DFT results

Calculations on K3NaTe2O6 (P-3) (-3.6% biaxial strain in the (0001) plane, other dimensions held) with PBEsol yield a conduction-band effective mass of 1.14 m_0. Calculations on ZrPt3S4Se4 (P2/m, no. 10) with r2SCAN (remark: doubtful: the gap is so narrow that the bands may be inverted) yield a conduction-band effective mass of 0.33 m_0. Calculations on GaBN2 (Pmm2) with TPSS yield a conduction-band effective mass of 0.45 m_0. With r2SCAN, we obtain for Sc2Sb2S3Se3 (R3m, no. 160) (at 1 GPa) a conduction-band effective mass of 0.83 m_0. Calculations on strontium aluminum tantalate (Sr2AlTaO6) (P4/mmm, no. 123) (+1% biaxial strain in the (001) plane) with r2SCAN (remark: doubtful) yield a conduction-band effective mass of 0.44 m_0. With PBEsol, we obtain for In5GaAl2N8 (Cm, no. 8) (-2.4% biaxial strain in the (001) plane) a conduction-band effective mass of 0.10 m_0. With r2SCAN, we obtain for an atomically thin sheet of gallium monosulfide (GaS) (on the lattice of GaSe) a conduction-band effective mass of 0.20 m_0. Calculations on PbSe (P63/mmc) with PBEsol yield a conduction-band effective mass of 0.22 m_0. Experimentally, PbSe (Fm-3m) has an electron mass of 0.07 m_e (300 K). Calculations on TiSiC2 (P3m1, no. 156) with LDA yield a conduction-band effective mass of 0.68 m_0. With PBEsol, we obtain for Li2BaTa2O7 (I4/mmm, no. 139) (-0.75% uniaxial strain along [110]) a conduction-band effective mass of 0.41 m_0. Calculations on SiO2 (P6222) (-2% biaxial strain in the (0001) plane) with GLLB-SC yield a conduction-band effective mass of 0.56 m_0. Experiment gives SiO2 (amorphous) an electron mass of 0.5 m_e (film, tunnelling effective mass, thermally grown thin oxide, Fowler-Nordheim tunnelling). With LDA, we obtain for In2BAl3N6 (Cm, no. 8) a conduction-band effective mass of 0.29 m_0. Calculations on Y2Sc2GaN5 (C2/m, no. 12) with PBE yield a conduction-band effective mass of 0.33 m_0. Calculations on LiAgTaNbO6 (R3, no. 146) (on the lattice of NaLiTaNbO6) with PBEsol yield a conduction-band effective mass of 1.37 m_0. Calculations on NaLiIr2O4 (P2/m, no. 10) (+2.4% biaxial strain in the (010) plane) with WC yield a conduction-band effective mass of 1.00 m_0. Calculations on NaLi7O4 (Cm, no. 8) (+1% biaxial strain in the (010) plane) with revTPSS yield a conduction-band effective mass of 0.61 m_0. With PBEsol, we obtain for Li6PAs (P-6m2, no. 187) (+3% biaxial strain in the (10-10) plane) a conduction-band effective mass of 0.30 m_0. With PBE, we obtain for cubic potassium hexabromotellurate(IV) a conduction-band effective mass of 0.42 m_0. Calculations on SnSi7C8 (R3m) (+1% uniaxial strain along [11-20]) with PBE yield a conduction-band effective mass of 0.43 m_0. With PBEsol, we obtain for Ta3SbO10 (Pm) (remark: doubtful) a conduction-band effective mass of 1.25 m_0. Calculations on potassium tetrafluoroindate (KInF4) (I-4m2, no. 119) with r2SCAN yield a conduction-band effective mass of 0.76 m_0. With r2SCAN, we obtain for La2TaNbO8 (P2, no. 3) a conduction-band effective mass of 2.44 m_0. Calculations on Ti2Sn3O10 (Cmmm) with PBEsol yield a conduction-band effective mass of 0.73 m_0. Calculations on WO3 (P21/c) with r2SCAN yield a conduction-band effective mass of 0.47 m_0.